Simulation summary

Formula & Space group & Case & Functional & Remark & Result \\
\hline
LuGaO3 & P63/mmc & -1.6% biaxial strain in the (11-20) plane & DFT (PBE) & doubtful & energy relative to the unstrained cell 5.285 meV/atom \\
AlBNP & P-6m2 & - & HSE06@PBE & - & computed band gap 1.30 eV \\